Calculated properties

Task: estimate the r2SCAN meta-GGA result for Pd3AuS4 in Pmmm.
Answer: magnetic moment 0.00 μ_B/atom

Q: What does r2SCAN meta-GGA give for KLaFe4Co2 in Amm2 (remark: the magnetic order is undecided)?
A: The magnetic moment is 1.71 μ_B/atom.

Q: What does r2SCAN meta-GGA give for Rb2BaTa2O7 in I4/mmm?
A: The magnetic moment is 0.00 μ_B/atom.

Q: What does r2SCAN meta-GGA give for lead metaniobate in C2/c?
A: The magnetic moment is 0.00 μ_B/atom.

Q: What does r2SCAN+rVV10 give for Hg4Cd5Se4S5 in C222?
A: The magnetic moment is 0.00 μ_B/atom.

Task: estimate the rev-vdW-DF2 result for HgXe35 in P-6m2.
Answer: magnetic moment 0.00 μ_B/atom

Q: What does r2SCAN meta-GGA give for Sc2Ti3Ge4 in Pnma?
A: The magnetic moment is 0.23 μ_B/atom.

Task: estimate the r2SCANh result for CaCdSn2As4 in I-4.
Answer: magnetic moment 0.00 μ_B/atom

Task: estimate the r2SCAN+rVV10 result for CsIn2Sb3 in Pm.
Answer: magnetic moment 0.00 μ_B/atom

Task: estimate the r2SCAN+rVV10 result for Hf2N2S in P-3m1.
Answer: magnetic moment 0.00 μ_B/atom

Q: What does r2SCAN meta-GGA give for Ca2YTh3Sb6 in C2/m?
A: The magnetic moment is 0.00 μ_B/atom.

Task: estimate the r2SCAN meta-GGA result for Gd4VO4Se4 in C2/m (remark: the magnetic order is undecided).
Answer: magnetic moment 0.08 μ_B/atom

Q: What does r2SCAN meta-GGA give for Ca16PtS15 in Im-3m?
A: The magnetic moment is 0.00 μ_B/atom.

Q: What does r2SCAN+rVV10 give for VSb3O6(SO4)4 in P1?
A: The magnetic moment is 0.00 μ_B/atom.

Task: estimate the r2SCAN+U result for GaCrMo2O8 in Cm.
Answer: magnetic moment 0.00 μ_B/atom

Q: What does r2SCAN+rVV10 give for SrHgSn2P2 in P-3m1?
A: The magnetic moment is 0.00 μ_B/atom.

Task: estimate the r2SCAN meta-GGA result for Ta9W12SnBi in P4mm.
Answer: magnetic moment 0.00 μ_B/atom

Q: What does r2SCAN meta-GGA give for ScTaFe4 in P-6m2?
A: The magnetic moment is 1.24 μ_B/atom.

Q: What does r2SCAN+rVV10 give for AcRhO3 in Pnma?
A: The magnetic moment is 0.00 μ_B/atom.

Task: estimate the r2SCAN meta-GGA result for Co5Ni3B4 in Amm2.
Answer: magnetic moment 0.00 μ_B/atom

Q: What does r2SCAN+rVV10 give for Hg5Cd5Te2S8 in I-4?
A: The magnetic moment is 0.00 μ_B/atom.

Task: estimate the r2SCAN meta-GGA result for langasite-type lanthanum gallogermanate.
Answer: magnetic moment 0.00 μ_B/atom

Task: estimate the r2SCAN meta-GGA result for FeRh3Zn2 in P-3m1.
Answer: magnetic moment 0.00 μ_B/atom

Task: estimate the r2SCAN0 result for PbSc7In7ZrF48 in P1.
Answer: magnetic moment 0.00 μ_B/atom